DFT results

the reaction MoH2Cp2* + H* → MoH2(Cp)* + CpH* on Mo(110) precovered with 11.4 H per nm² (1.75 nm² cell) was studied in rev-vdW-DF2 (remark: this method missed its lab check on clean surfaces' barriers; an adsorbed state may be short-lived; the barrier may be far too high, as the path may not begin at the reactant's lowest pose; the barrier may be too low, as DFT didn't follow the whole path; DFT didn't follow the whole path), where its ETS − EIS, with the reactants adsorbed separately as the initial state equals 1.77 eV.
the reaction CH2C(CH)O* + O* → CHC(CH)O* + OH* on Ru(10-15) was studied in rev-vdW-DF2 (remark: this method missed its lab check), where its ETS − EIS, with the reactants adsorbed separately as the initial state equals 1.66 eV.